Computed values

Task: estimate the r2SCAN+U+rVV10 result for Br12 Cd1 Mn5 (C2/m, #12).
Answer: V/N 27.2 Å³ per atom

Task: estimate the r²SCAN result for As2 P1 Sb1 (P4mm, #99).
Answer: V/N 22.1 Å³ per atom